AuAl7 in Fm-3m, neutral Au vacancy defect, 64-atom simulation cell, Au-rich chemical potentials
functional: r2SCAN-L
remark: doubtful: it includes the strain energy of another functional's geometry
formation energy E_f: 1.06 eV

LaGaGe in P3m1, neutral Ge vacancy, 24-atom cell, from the pure elements
functional: r²SCAN
formation energy E_f: 1.87 eV

Mg3PdGa2Al3 in P31m, neutral Al vacancy, 27-atom cell, from the pure elements
functional: WC
remark: doubtful: it includes the strain energy of another functional's geometry
formation energy E_f: 1.55 eV

Hg2Zn3Te5 in Cm, neutral antisite Hg on the Te sublattice (site 3 of 5), 30-atom simulation cell, with respect to the elemental phases
functional: DFT-LDA
remark: doubtful: it includes the strain energy of another functional's geometry
formation energy E_f: 2.63 eV

Au3In in Pm-3m, neutral antisite In on the Au sublattice, 32-atom simulation cell, Au-rich chemical potentials
functional: PET-MAD-S 1.6 (machine-learned potential)
formation energy E_f: 0.59 eV

LiLa2CuO2S2 in P-4m2, neutral Li vacancy defect, 32-atom simulation cell, with respect to the elemental phases
functional: SevenNet-l3i5 (machine-learned potential)
formation energy E_f: 2.10 eV

La3Pt4Zn4 in C2/m, neutral La self-interstitial, 33-atom simulation cell, with respect to the elemental phases
functional: GGA-PBEsol
formation energy E_f: 1.57 eV

Sc2Pt4ZnSi3 in P-4m2, neutral Pt interstitial, 30-atom cell, from the pure elements
functional: r²SCAN
formation energy E_f: 0.34 eV

Y3Ag2Al in P-3m1, neutral Y-on-Al antisite, 36-atom cell, from the pure elements
functional: GGA-PBEsol
formation energy E_f: 2.35 eV

MoPd12Sn3 in P4/mmm, neutral Sn vacancy defect (site 1 of 2), 32-atom simulation cell, with respect to the elemental phases
functional: SevenNet-0 (machine-learned potential)
formation energy E_f: 2.87 eV

InScO3 in R3m, neutral O vacancy defect (site 1 of 3), 35-atom simulation cell, with respect to the elemental phases
functional: r²SCAN
formation energy E_f: 6.67 eV

Ti5Si3N in P63/mcm, neutral antisite N on the Si sublattice, 36-atom simulation cell, with respect to the elemental phases
functional: r²SCAN
formation energy E_f: 1.13 eV